Q: What does r2SCAN+rVV10 give for the (001) surface of SnSi2O6 (P-1)?
A: The surface energy is 0.13 J/m².

Q: What does r2SCAN+rVV10 give for ordered ZnSe₀.₂₅S₀.₇₅ (P3m1, no. 156)?
A: The modulus of rigidity is 33 GPa and the modulus of elasticity in tension is 87 GPa.

Task: estimate the r2SCAN+U result for FeHfO3 (Pnma).
Answer: E_form -2.82 eV/atom

Task: estimate the DFT (r2SCAN) result for the (100) surface of Cu₆PdO₈ (Immm, no. 71).
Answer: surface energy 1.08 J/m²

Task: estimate the DFT (r2SCAN) result for SrNdGaO₄ (Pnma, no. 62).
Answer: modulus of rigidity 48 GPa and modulus of elasticity in tension 126 GPa

Task: estimate the r2SCAN+U+rVV10 result for Ca2NiF6 (P-3).
Answer: calculated bandgap 5.36 eV

Task: estimate the DFT (r2SCAN) result for ScHf3N4 (P63/mmc).
Answer: net magnetic moment μ 0.00 μB per atom

Q: What does DFT (r2SCAN) give for the (100) surface of B2 TiRu (Pm-3m)?
A: The surface energy is 2.98 J/m².

Task: estimate the DFT (r2SCAN) result for RbAgMgSnO₄ (P2₁/c, no. 14).
Answer: E_form -1.76 eV/atom

Task: estimate the DFT (r2SCAN) result for RbV4O10 (C2/m).
Answer: bulk modulus 67 GPa

Task: estimate the DFT (r2SCAN) result for Sr2P7Br (P213).
Answer: net magnetic moment μ 0.00 μB per atom

Task: estimate the DFT (r2SCAN) result for the (001) surface of Ba4Sr3O2(O2)5 (I4/mmm) (remark: from the mean of two faces 0.3 eV apart; the crystal distorts in a learned potential).
Answer: semilocal ionization energy 4.60 eV and semilocal EA 1.90 eV

Task: estimate the the study of doping limits (r2SCAN+rVV10, against HSE06's band edges) result for KTl₂In₃Te₂Se₄ (I4/mcm, no. 140).
Answer: p-type pinning level E_pin − E_VBM -0.47 eV and n-type doping limit below the conduction band minimum 0.22 eV

Task: estimate the hybrid DFT (HSE06) result for MgRe₂N₄ (Pnnm, no. 58).
Answer: calculated bandgap 0.86 eV

Q: What does DFT (r2SCAN) give for the (112) surface of La₄Pt₉Ga₂₄ (C2/m, no. 12)?
A: The surface energy is 1.23 J/m².

Q: What does DFT-PBEsol give for CsTi4Mo6In4 (P4/mmm)?
A: The bulk modulus is 61 GPa.

Q: What does BEEF-vdW, on RPBE's structures give for the (0001) surface of Pt₈PTe₇ (R3m, no. 160)?
A: The adsorption energy ΔE_H calculated with the BEEF-vdW functional is -0.11 eV, the BEEF-vdW-computed energy of adsorption for CO is -0.08 eV and the ΔE_H* − ΔE_CO* (BEEF-vdW) is -0.02 eV.

Task: estimate the r2SCAN+rVV10 result for ordered In₀.₅Al₀.₅GeSe (R3m, no. 160).
Answer: modulus of rigidity 22 GPa and modulus of elasticity in tension 55 GPa

Q: What does DFT (r2SCAN) give for ReCoNi₂ (Cmcm, no. 63)?
A: The net magnetic moment μ is 0.00 μB per atom.

Q: What does r2SCAN+rVV10 give for SbO(AsO4) (C2/c)?
A: The volumetric mass density is 4.97 g cm⁻³, the energy above the lowest-energy combination of other phases is -51 meV atom⁻¹ and the atomisation energy per atom is 4.30 eV/atom.

Q: What does DFT (r2SCAN) give for V₄C₃N (Pm3̄m, no. 221)?
A: The volumetric mass density is 5.93 g cm⁻³, the energy above the lowest-energy combination of other phases is 93 meV atom⁻¹, the atomisation energy per atom is 6.49 eV/atom and the density of states at the Fermi energy is 0.40 per eV per atom.

Task: estimate the DFT (r2SCAN) result for the (001) surface of Rb4Sc14Se14S7 (C2/m).
Answer: surface energy 0.25 J/m²

Task: estimate the r2SCAN+rVV10 result for the (130) surface of LiBaAl₃N₄ (P4₂/m, no. 84).
Answer: surface energy 1.41 J/m²

Q: What does RPBE give for the (0001) surface of Ba₃NiC₆ (P6₃/m, no. 176)?
A: The E_ad of H using RPBE is 0.44 eV.